DFT results

P42/nmc-phase Hf₀.₅Zr₀.₅O₂ whose cation sites are 3.12% Sr and whose O sites are 1.56% vacant, the vacancies compensating the dopant, epitaxially strained to the (111) plane of the polar phase at +2% biaxial strain, in its own lowest-energy orientation, single Zr₁₆Hf₁₅SrO₆₃ SQS
functional: GGA-PBEsol
remark: not checked against measurements; the tetragonal cell is distorted, and is tetragonal only on average
ε∞ (mean): 5.26

Mo-on-Mo(110) thermal ALD (MoH(C5H5)(CO)3 → O₃), doses: 10 Pa for 2 s then 100 Pa for 10 s, with 5 s purges
functional: a mean-field microkinetic model on r2SCAN+rVV10//rev-vdW-DF2 (worse than guessing on published processes)
remark: this model missed its lab check; the model has no sink for the precursor's carbon, so any that stays limits growth; saturation is unsure, as dense layers rebuild the surface; self-limited growth, with solid MoO2 favoured
net Mo gain per ALD cycle at a substrate temperature of 300 °C: 4.7 atoms/nm²
net Mo gain per ALD cycle at a substrate temperature of 400 °C: 4.9 atoms/nm²